Computed values

formula, space group, case, functional, remark, surface energy γ [J/m²]
monoclinic Sn₂BaRb₂Se₄, C2/m, "(100) facet, 8.1 Å thick layer", GGA-PBEsol, -, 0.2
monoclinic Ir₂Fe, C2/m, "(100) facet, 4.7 Å thick layer", GGA-PBEsol, not the ground state, 3.2
tetragonal MgCa₄, I4/m, "(110) facet, 13.6 Å thick layer", GGA-PBEsol, -, 0.6
cubic AgAuScY, F-43m, "(110) facet, 4.9 Å thick layer", HISS, doubtful: it includes the strain energy of another functional's geometry, 1.1
AlB2-type CrB₂, -, "(10-11) facet, 9.6 Å thick layer", GGA-PBEsol, -, 1.4
orthorhombic Mo₂WNb, Immm, "(100) facet, 7.9 Å thick layer", GGA-PBEsol, -, 3.7
hexagonal AuSrAs, P-6m2, "(11-20) facet, 8.9 Å thick layer", HSE06 hybrid DFT, doubtful: it includes the strain energy of another functional's geometry, 0.8
monoclinic TiTa₃C₃Si, Cm, "(010) facet, 6.1 Å thick layer", PET-OMat-S (machine-learned potential), -, 2.4
NiSeO3, Pnma, "(100) surface, 5.8 Å film", HSE06 hybrid DFT, not the ground state, 0.5
trigonal VHf₂N₃, P-3m1, "(10-10) facet, 10.8 Å thick layer", HSE06 hybrid DFT, doubtful: it includes the strain energy of another functional's geometry, 2.3
monoclinic InMg₆Ba₂, C2/m, "(100) facet, 5.3 Å thick layer", r2SCAN+D3(BJ), -, 0.6
tetragonal SnIr₂U₂, P4/mbm, "(100) facet, 3.8 Å thick layer", DFT-LDA, doubtful: it includes the strain energy of another functional's geometry, 2.0
rhombohedral PtCoGe₄, R-3m, "(11-20) facet, 8.1 Å thick layer", DFT-LDA, doubtful: it includes the strain energy of another functional's geometry, 1.3
hexagonal Mg₃Ca, P6₃/mmc, "(0001) facet, 10.6 Å thick layer", DFT-LDA, doubtful: it includes the strain energy of another functional's geometry, 0.7
monoclinic InPdPt, C2/m, "(010) facet, 4.1 Å thick layer", HSE06 hybrid DFT, doubtful: it includes the strain energy of another functional's geometry, 1.4
μ-Ni₆Ta₇, -, "(10-11) facet, 12.5 Å thick layer", HSE06 hybrid DFT, doubtful: it includes the strain energy of another functional's geometry, 3.0
BaAgSbSe3, P21/m, "(010) surface, 12.7 Å film", r2SCAN meta-GGA, doubtful: it includes the strain energy of another functional's geometry, 0.4
cubic BaB₆, Pm-3m, "(110) facet, 15.0 Å thick layer", r2SCAN meta-GGA, -, 2.8
Ba4As2O, I4mm, "(100) surface, 10.1 Å film", SCAN+rVV10, doubtful: it includes the strain energy of another functional's geometry, 0.6
Co6Al5Ge, Cmmm, "(010) surface, 18.0 Å film", PET-OMat-S (machine-learned potential), -, 1.8
Ti2NAs, R3m, "(11-20) surface, 4.7 Å film", r2SCAN+D3(BJ), -, 2.2
orthorhombic ZnMgSe₂, Pna2₁, "(100) facet, 10.6 Å thick layer", r2SCAN meta-GGA, -, 0.4
SrRhF6, R-3m, "(11-20) surface, 7.2 Å film", r2SCAN+D3(BJ), -, 0.3
D019 Fe3Ga, P63/mmc, "(10-10) surface, 8.8 Å film", MACE-MPA-0 (machine-learned potential), -, 1.6
tetragonal CoTa₄Si, I422, "(100) facet, 12.2 Å thick layer", HSE06 hybrid DFT, doubtful: it includes the strain energy of another functional's geometry, 3.3
tetragonal AgAuHf, P4/mmm, "(110) facet, 7.5 Å thick layer", MACE-MPA-0 (machine-learned potential), -, 1.1
monoclinic FeSeS, P2₁/c, "(010) facet, 13.8 Å thick layer", PBEsol+U, doubtful: it includes the strain energy of another functional's geometry, 1.1
orthorhombic K₂BC₃N₃, Fdd2, "(010) facet, 13.3 Å thick layer", r2SCAN+rVV10, -, 0.3
orthorhombic Ta₃HfSi₂, Fmm2, "(110) facet, 6.6 Å thick layer", r2SCAN+SOC, doubtful: it includes the strain energy of another functional's geometry, 2.6
tetragonal Mo₃Nb₂Ta, P4/mmm, "(101) facet, 6.1 Å thick layer", GGA-PBEsol, -, 3.3
AlB2-type HfB₂, P6/mmm, "(10-11) facet, 19.2 Å thick layer", HSE06 hybrid DFT, doubtful: it includes the strain energy of another functional's geometry, 3.2
tetragonal Sn₂Nb, I4/mmm, "(001) facet, 4.6 Å thick layer", GGA-PBEsol, -, 1.2